Crystal & Space group & System & Theory & Remark & Surface energy σ [J m⁻²] \\
\hline
Ge$_2$SiC (11-20) surface & P3m1 & film thickness 3.5 Å & GGA-PBE & doubtful: it includes the strain energy of another functional's geometry & 0.34 \\
MnZn (110) surface & Pm-3m & film thickness 10.4 Å & GGA-PBEsol & - & 1.87 \\